Computed values

* In6AgNi2Pd (Pm): r2SCAN meta-GGA heat of formation -0.23 eV/atom
* ordered W0.75Mo0.25O3 (I4mm), uniaxial strain ε = +2.4% along [100]: TASK (remark: doubtful) extinction coefficient κ (λ = 589 nm) 0.274
* ScPd2Ga4 (R-3m), +2% uniaxial strain along [11-20]: TASK calculated energy band gap 0.00 eV
* MgBe3Ge4P8 (C2): HSE12 calculated minimum direct energy gap 2.088 eV